iron diantimonide(001) surface (Pnnm), 6.6-Å-thick slab by DFT-PBE -> E_vac − EF 4.1 eV
PtPd3Ni2Si3(010) surface (Amm2), 5.3-Å-thick slab by DFT-PBE -> E_vac − EF 4.5 eV